KLuFeCl6 (potassium lutetium iron chloride) (P312); HSE06 (remark: doubtful: the run may have ended in a false, metastable or unconverged electronic or spin state); calculated VBM–CBM gap 1.2 eV
InAl5P2As4 (P3m1), at 1 GPa; LDA; CBM effective mass 0.34 m_0
La2MnAlSe6 (lanthanum manganese aluminum selenide) (Fm-3m); r2SCAN; mean atomic volume 24 Å³ per atom
SrPtO3 (strontium platinum oxide) (P6_322), on the lattice of CaPtO3; LDA; calculated smallest valence-to-conduction band gap at the same k-point 2.332 eV
Ba2MgAs2 (barium magnesium arsenide) (Cmc2_1); PET-OMat-S (machine-learned potential); isotropic shear modulus μ (Hill approximation) 20.69 GPa; Young's modulus (Voigt–Reuss–Hill average) 51.55 GPa; VRH Poisson's ratio 0.246; polycrystalline longitudinal elastic wave velocity vl 3.712 km/s; speed of sound (shear waves, polycrystal) 2.155 km/s; elastic-constant Debye temperature TD 220.9 K
PbNi2F6 (P-31m); r2SCAN; magnetic moment 0.4 μ_B/atom
MoCoPt2 (Pmm2), spins up-up-down-down; r2SCAN; magnetic moment 0.0 μ_B/atom
BiGaSO6 (P312); LDA; directionally averaged hole effective mass (harmonic mean) 0.614 m_0
Na3Cu3As2Se2S6 (P1); PBEsol; enthalpy of formation -0.4 eV atom⁻¹
In2AlPAs2 (P3m1); PET-OMat-S+D3(BJ) (machine-learned potential); lowest optical phonon frequency at Γ (imaginary shown as negative) 29.75 cm-1
TiPdSi (P-62m); HSEsol; bulk modulus B 193 GPa
In4Ge4Te3S (Pm); HSE06+D3(BJ); calculated VBM–CBM gap 0.4 eV
BaSrSnO4 (barium strontium tin oxide) (Cmc2_1); PBEsol; enthalpy of formation -2.5 eV atom⁻¹
Zr4Ta4SiGe3 (Pm); PBEsol; mean atomic volume 18 Å³ per atom
Ti (P6/mmm), +0.5% uniaxial strain along [0001]; optB88-vdW (remark: doubtful: the average over energy may be far from the value at the Fermi level itself, and can even change the other way); density of states N(E) averaged over approximately EF ± 0.2 eV 1.072 states/eV per atom
BaCoO2 (barium cobalt oxide) (Cmme); PBEsol; enthalpy of formation -1.7 eV atom⁻¹